Computed values

crystal & system & method & remark & ⁶⁷Zn NQCC (C_Q) [MHz] \\
\hline
amorphous InGaZnO4 generated with a cooling rate of 3 K/ps & Zn atom (bonded to 4 O; 2.91 Å from the defect) at interstitial H (charge +1; as a hydroxyl; nearest metals Zn at 2.4 Å, In at 2.6 Å, In at 2.7 Å, Zn at 2.9 Å and Zn at 3.0 Å) & HSE06 on r2SCAN geometries & such values missed their lab check; a learned potential made the glass; the sign means little, as η is near 1 & -11.8 \\